Computed values

Formula	Space group	Method	Energy of formation [eV per atom]
manganese phosphorus trisulfide (MnPS3)	#12	OFR2	-0.49